neutral complex [Au(C2H4NO2)(H2O)] in water, linear, singlet, ligand bound by 1 amine N; ligand, in any protonation state: glycinate | ωB97M-V/SMD//B3LYP-D4 with no outer waters | HOMO energy: -9.545 eV | LUMO energy (may be a diffuse state): 0.684 eV | continuum solvation energy: -233.0 kJ/mol | dipole moment: 24.60 D
[Ce(C2H3O2)2(H2O)6]⁺ in aqueous solution, capped square antiprismatic, doublet, ligand bound by 3 carboxyl O; ligand, in any protonation state: acetate | ωB97M-V/SMD//B3LYP-D4 with no outer waters | HOMO energy: -8.780 eV | LUMO energy (may be a diffuse state): 0.360 eV | continuum solvation energy: -355.2 kJ/mol | dipole moment (about the center of mass): 10.64 D
CrF5(H2O)²⁻ ion in water solution, octahedral, spin multiplicity 4 | ωB97M-V/SMD//B3LYP-D4 with no outer waters | HOMO energy: -9.357 eV | LUMO energy (may be a diffuse state): 0.925 eV | continuum solvation energy: -957.6 kJ/mol | dipole moment (about the center of mass): 8.89 D
neutral complex [Cu(CH3O3S)(H2O)3] in water, roughly tetrahedral, singlet, ligand bound by 1 sulfuryl O; ligand, in any protonation state: methanesulfonate | ωB97M-V/SMD//B3LYP-D4 with no outer waters | HOMO energy: -8.464 eV | LUMO energy (may be a diffuse state): 0.534 eV | continuum solvation energy: -113.7 kJ/mol | dipole moment: 7.16 D
aqueous [Cu(C2H5O7P2)(H2O)4]⁻, distorted square pyramidal, doublet, ligand bound by 1 phosphoryl O, protonated at alcohol O and phosphoryl O; ligand, in any protonation state: 1-hydroxyethane-1,1-diphosphonate | ωB97M-V/SMD//B3LYP-D4 with no outer waters | HOMO energy: -9.251 eV | LUMO energy (may be a diffuse state): -0.589 eV | continuum solvation energy: -477.6 kJ/mol | dipole moment (about the center of mass): 23.21 D
water-solvated C6H6O, singlet; ligand, in any protonation state: phenolate | ωB97M-V/SMD//B3LYP-D4 with no outer waters | HOMO energy: -8.625 eV | LUMO energy (may be a diffuse state): 1.173 eV | continuum solvation energy: -23.2 kJ/mol | dipole moment: 1.96 D
neutral complex [Ru(C6H4O2)(H2O)4] in water, octahedral, singlet, ligand bound by 2 phenolic O; ligand, in any protonation state: catecholate | ωB97M-V/SMD//B3LYP-D4 with no outer waters | HOMO energy: -6.658 eV | LUMO energy (may be a diffuse state): 0.567 eV | continuum solvation energy: -205.4 kJ/mol | dipole moment: 15.30 D
[Fe(C2HO4)(H2O)5]²⁺(aq), octahedral, sextet, ligand bound by 1 carboxyl O, protonated at carboxyl O; ligand, in any protonation state: oxalate | ωB97M-V/SMD//B3LYP-D4 with no outer waters | HOMO energy: -10.773 eV | LUMO energy (may be a diffuse state): -2.204 eV | continuum solvation energy: -997.9 kJ/mol | dipole moment (about the center of mass): 22.48 D
C3H5N2⁺ in water, singlet, protonated at ring N ×2; ligand, in any protonation state: pyrazole | ωB97M-V/SMD//B3LYP-D4 with no outer waters | HOMO energy: -10.617 eV | LUMO energy (may be a diffuse state): 1.046 eV | continuum solvation energy: -271.1 kJ/mol | dipole moment (about the center of mass): 3.44 D
aqueous [Au(SO3)(H2O)]⁻, linear, singlet, ligand bound by 1 S; ligand, in any protonation state: sulfite | ωB97M-V/SMD//B3LYP-D4 with no outer waters | HOMO energy: -8.657 eV | LUMO energy (may be a diffuse state): 0.705 eV | continuum solvation energy: -402.9 kJ/mol | dipole moment (about the center of mass): 21.91 D
water-solvated dianion C2H6O7P2²⁻, singlet, protonated at alcohol O and phosphoryl O ×2; ligand, in any protonation state: 1-hydroxyethane-1,1-diphosphonate | ωB97M-V/SMD//B3LYP-D4 with no outer waters | HOMO energy: -9.209 eV | LUMO energy (may be a diffuse state): 0.970 eV | continuum solvation energy: -886.7 kJ/mol | dipole moment (about the center of mass): 12.96 D
aqueous [Cu(NO3)(OH)(H2O)3], square pyramidal, doublet, ligand bound by 1 O; ligand, in any protonation state: nitrate | ωB97M-V/SMD//B3LYP-D4 with no outer waters | HOMO energy: -10.114 eV | LUMO energy (may be a diffuse state): -0.394 eV | continuum solvation energy: -166.1 kJ/mol | dipole moment: 12.13 D